With rVV10, we obtain for BiIn2SbTe6 in #6 (-3% equibiaxial strain in (001)) (remark: without LO-TO splitting) a highest phonon wavenumber at q = 0 (without LO–TO splitting) of 152 cm-1.
Calculations on CsNdS2 in #166 with PBEsol yield a volume of 29.7 Å³/atom.
Calculations on La3Sb2Te in #164 with HSE12 yield a volume of 34.5 Å³/atom.
With PBEsol+D3(BJ), we obtain for CGe2Pb3Si2 in #8 a density of electronic states g(E) within roughly 0.4 eV on either side of the Fermi level of 0.174 states/eV per atom.
With TASK, we obtain for CaFeOS in #4 (+2.4% equibiaxial strain in (100)) a magnetization M of 0.00 μB per atom.
With mBJ, we obtain for BeAl2SiAs4 in #121 (remark: doubtful) a conduction-band effective mass of 0.37 m₀.
With PET-OMat-S (machine-learned potential), we obtain for HfTi3Sn8 in #89 (remark: doubtful: the cell and its end members may not have kept one structure) a mixing energy relative to HfSn2 and TiSn2 in the I4/mcm structure of 2.693 meV atom⁻¹.
Calculations on ZrPd6Sb in #123 with PET-OMAD-S (machine-learned potential) yield a B0 of 160 GPa.